compound & symmetry & case & theory & remark & result \\
\hline
Al5AuMoTa & Pmm2 & - & DFT-PBEsol & - & density of states within about 0.2 eV of the Fermi level 0.307 states/eV per atom \\
Ba4Pt & Pm-3m & - & DFT-HSE06 & - & density of states within about 0.2 eV of the Fermi level 0.754 states/eV per atom \\
AuCuIn & Imma & - & DFT-r2SCAN & doubtful & density of states within about 0.2 eV of the Fermi level 0.241 states/eV per atom \\
AgAlSr & P-62m & using the SrAgIn cell parameters & DFT-PBEsol & - & density of states within about 0.2 eV of the Fermi level 0.615 states/eV per atom; shear modulus (Hill average) 7.20 GPa; Young's modulus (Hill average) 19.99 GPa; elastic constant C11 29.40 GPa; elastic constant C12 28.16 GPa; elastic constant C13 26.61 GPa \\
AuAg2 & Immm & - & LDA (VWN) & - & density of states within about 0.2 eV of the Fermi level 0.259 states/eV per atom; mean Fermi velocity 11.89 10⁵ m/s \\
As2BIn & R3m & - & BEEF-vdW & - & density of states within about 0.2 eV of the Fermi level 0.082 states/eV per atom \\
IrRu & P-3m1 & under biaxial strain of -3% in the (0001) plane & DFT-r2SCAN & doubtful: the average over energy may be far from the value at the Fermi level itself, and can even change the other way & density of states within about 0.2 eV of the Fermi level 0.852 states/eV per atom \\
Ag6Cu & R-3 & - & LDA (VWN) & - & density of states within about 0.2 eV of the Fermi level 0.270 states/eV per atom \\
MgPb2Te4Zn & Pmmm & - & BLYP & - & density of states within about 0.2 eV of the Fermi level 0.226 states/eV per atom \\
ordered Sr0.25Ca0.75Mg & P4/mmm & - & PBEsol+U & - & density of states within about 0.2 eV of the Fermi level 0.881 states/eV per atom \\
Cu6GaSb & Pmm2 & +4.5% shear strain between [001] and [100] & r2SCAN+rVV10 & - & density of states within about 0.2 eV of the Fermi level 0.259 states/eV per atom \\
Si4Ti3 & C2/m & - & DFT-r2SCAN & - & density of states within about 0.2 eV of the Fermi level 0.559 states/eV per atom \\